baddeleyite-type HfO2, F-S pair (F_i–S_O), charge +1, on the O site with 3 Hf at 2.04 to 2.14 Å, atom: Hf with 6 O at 2.07 to 2.23 Å, 1 F at 2.16 Å and 1 S at 2.93 Å, 2.2 Å from the defect / PBEsol ΔSCF on r2SCAN geometries (remark: such values missed their lab check, which had only other elements; the frozen core may make Hf's shifts 10 to 20% too large) / Hf 4f XPS chemical shift relative to the defect-free host 0.36 eV
(001)-oriented monoclinic HfO2 on amorphous SiO2, added Hf atom (bonded to 6 O at 1.98 to 2.22 Å; 1.1 Å into the amorphous SiO2 from the interface) at interstitial Hf (charge 0; 1.1 Å into the amorphous SiO2 from the interface) in a stack / HSE06 ΔSCF (remark: atoms' shifts narrowly missed their lab check; one small model of the interface; includes a wider rearrangement of the stack; atoms move off their sites; the frozen core made Hf's shifts 21% too large in test molecules; includes this model's interface dipole) / shift in the hafnium 4f binding energy from its average in the interior of the monoclinic HfO2 in the structure without the defect 0.12 eV
HfZrO4 in Pc, interstitial H next to interstitial O, polar orthorhombic phase, Hf and Zr in alternate (001) planes, charge -3, atom: Hf with 8 O at 2.07 to 2.35 Å, 2.1 Å from the defect / PBEsol ΔSCF on r2SCAN geometries (remark: such values missed their lab check, which had only other elements; the frozen core may make Hf's shifts 10 to 20% too large) / Hf 4f XPS chemical shift relative to the defect-free host -0.71 eV
metal-insulator-metal stack of monoclinic (010) HfO2 with (001) TiN electrodes and an additional oxygen dose of 3.7 × 10¹⁴ atoms/cm², Hf atom (bonded to 5 O at 1.90 to 2.31 Å; 2.3 Å from the defect's centre; 3.0 Å into the monoclinic HfO2(010) from the electrode's outer plane) at an O vacancy (2.0 Å into the monoclinic HfO2(010) from the electrode's outer plane) in a stack / PBEsol ΔSCF on r2SCAN geometries (remark: atoms' shifts narrowly missed their lab check; one small model of the interface; a lower structure may be missing; a final state screened by an electron from the metal, up to 1 eV under the poorly screened one; the frozen core made Hf's shifts 21% too large in test molecules) / change in the same atom's Hf 4f binding energy on introducing the defect 0.00 eV / initial-state contribution to the Hf 4f core-level shift relative to the same atom without the defect 0.27 eV / Hf 4f ΔBE, final-state part (with defect minus without, same atom) -0.27 eV